r²SCAN predicts that Ta2BeNb3 [R-3m] has a formation energy from the elements of 0.15 eV per atom. DFT-LDA gives Zr3SSe3Te2 [P3m1] (remark: doubtful: it includes the strain energy of another functional's geometry) a formation energy from the elements of -1.23 eV per atom. GGA-PBEsol gives Ag3PSe4 [P-43m] a formation energy from the elements of -0.02 eV per atom. r2SCAN+SOC gives Ca3Cd2Sb4 [C2/m] (remark: doubtful: it includes the strain energy of another functional's geometry) a formation energy from the elements of -0.80 eV per atom.